optB88-vdW predicts that Li2CaMg3Au6 (space group Cmmm) (remark: doubtful: it includes the strain energy of another functional's geometry) has an enthalpy of mixing ΔH_mix from the P4/mmm end members CaMgAu2 and LiMgAu2 of 27.78 meV/atom.